Calculations on Hf2 S1 Se2 Te1 (P3m1) with rVV10 yield a density of states within about 0.2 eV of the Fermi level of 0.194 states/eV per atom, a shear modulus (Hill average) of 18.73 GPa, a Young's modulus (Hill average) of 47.41 GPa, an elastic constant C11 of 100.2 GPa, an elastic constant C12 of 22.72 GPa and an elastic constant C13 of 11.91 GPa. Calculations on Pt7 Ru1 (Fm-3m) with DFT-PBEsol yield a density of states within about 0.2 eV of the Fermi level of 1.606 states/eV per atom, a shear modulus (Hill average) of 91.26 GPa, a Young's modulus (Hill average) of 248.2 GPa, an elastic constant C11 of 389.2 GPa, an elastic constant C12 of 247.3 GPa and an elastic constant C44 of 108.0 GPa. Calculations on Al2 Co1 Cu1 (Fm-3m) (using the IrCuAl2 cell parameters) with PBEsol+SOC yield a density of states within about 0.2 eV of the Fermi level of 0.582 states/eV per atom and a largest spin moment on one atom of 0.000 μB. With optB88-vdW, we obtain for Cr1 Ir3 Ni3 V1 (P-6m2) a density of states within about 0.2 eV of the Fermi level of 0.972 states/eV per atom, a spin polarisation near the Fermi level of 25.61 % and a largest spin moment on one atom of 1.389 μB. With OFR2, we obtain for Hf2 Rh1 Zr3 (R-3m) (using the Hf2Ti3Rh cell parameters) a density of states within about 0.2 eV of the Fermi level of 0.934 states/eV per atom. With DFT-PBEsol, we obtain for Hf2 Se4 Sn1 Te2 (P3m1) a density of states within about 0.2 eV of the Fermi level of 0.189 states/eV per atom. Calculations on VRh7 (Fm-3m) with DFT (LDA) yield a density of states within about 0.2 eV of the Fermi level of 0.919 states/eV per atom. Calculations on Bi1 O1 Sr3 (Pm-3m) with DFT (LDA) yield a density of states within about 0.2 eV of the Fermi level of 0.557 states/eV per atom. Calculations on As4 Ca1 Cd5 (P-3m1) with DFT (LDA) yield a density of states within about 0.2 eV of the Fermi level of 0.159 states/eV per atom. Calculations on Au1 Ca1 Cu1 Ge2 (I-4m2) with DFT-r2SCAN yield a density of states within about 0.2 eV of the Fermi level of 0.295 states/eV per atom. With DFT-HSE06, we obtain for Ni1 Rh2 (Immm) (using the IrRh2 cell parameters) a density of states within about 0.2 eV of the Fermi level of 0.602 states/eV per atom, a spin polarisation near the Fermi level of -59.71 % and a largest spin moment on one atom of 1.301 μB. Calculations on Br4 O1 Tl1 W1 (C2/m) with rVV10 yield a density of states within about 0.2 eV of the Fermi level of 0.906 states/eV per atom, a shear modulus (Hill average) of 19.24 GPa, a Young's modulus (Hill average) of 48.23 GPa and a Poisson's ratio (Hill average) of 0.253. Calculations on MoPt2-type VPt2 (Immm) with optB86b-vdW yield a density of states within about 0.2 eV of the Fermi level of 0.702 states/eV per atom and a mean Fermi velocity of 4.559 10⁵ m/s. With DFT-PBEsol, we obtain for Co1 Pd5 (P-62m) (+1.5% isotropic strain within the (10-10) plane) a density of states within about 0.2 eV of the Fermi level of 1.393 states/eV per atom, a spin polarisation near the Fermi level of -70.11 %, a largest spin moment on one atom of 2.232 μB, an energy relative to the unstrained cell of 5.924 meV/atom and a mean in-plane stress, positive in tension of 4.524 GPa. Calculations on Ti2PtS2Se4 (P3m1) (on the lattice of Sn2PtS2Se4) with rVV10 yield a density of states within about 0.2 eV of the Fermi level of 0.514 states/eV per atom. With DFT-HSE06, we obtain for Ti3IrCo2 (P4/mmm) a density of states within about 0.2 eV of the Fermi level of 0.399 states/eV per atom, a spin polarisation near the Fermi level of 56.90 % and a largest spin moment on one atom of 1.822 μB.